Computed values

monoclinic HfO2, iridium replacing hafnium, charge -2, spin 1/2, about C1 symmetry, nucleus: Ir with 4 O at 1.93 to 2.08 Å and 1 Hf at 2.85 Å, part of the defect and with the most spin by r2SCAN on HSE06 geometries (remark: transition-metal guests' couplings missed their lab check; this charge is never the stable one; the orbital term is left out, and may be large; the isotropic part lacks core polarization; in a test radical the isotropic part was over 25% off the all-electron value) => anisotropic ¹⁹³Ir hyperfine constant b (A∥ = a + 2b) -18.9 MHz